Computed values

Crystal & Case & Functional & Remark & Modification-induced vacuum level shift, measured against the potential deep inside the slab [eV] \\
\hline
(2×1)-reconstructed Si(100) with one H on every dimer atom after H→I exchange of 3.4 per nm² & A = 1.18 nm² per surface cell & r2SCAN+rVV10 & this method missed its lab check on level shifts & 0.52 \\
hydroxylated monoclinic HfO2(001), with 7.6 bridging OH per nm², after adsorbing 3.8 HF per nm² & 1.05 nm² cell & RPBE//r2SCAN+rVV10 & - & 0.22 \\
initially clean β-Si₃N₄(101̄0) with 6.0 N/nm² replaced by F (3 F per N) & A = 1.32 nm² per surface cell & rev-vdW-DF2//r2SCAN+rVV10 & a rebuilt layer, which a real surface needn't reach & 0.79 \\
initially clean a-Al₂O₃ after O → 2 Cl exchange at 0.9 O sites per nm² & A = 1.11 nm² per surface cell & RPBE//r2SCAN+rVV10 & a rebuilt layer, which a real surface needn't reach; one patch of a glass that a learned potential made & 0.66 \\
initially bare AlN(101̄0) after substitution of 1.1 N per nm², each by 3 Cl & A = 0.93 nm² per surface cell & HSE06//r2SCAN+rVV10 & - & 1.47 \\